Simulation summary

| crystal | space group | method | ideal switching field [MV/cm] |
|---|---|---|---|
| monoclinic NaCaYMoO6 | #4 | a switching path (energies and Berry phases in r²SCAN) | 47.7 |
| Y3GaO6 | Cmc21 | a switching path (energies and Berry phases in r²SCAN+rVV10) | 192.0 |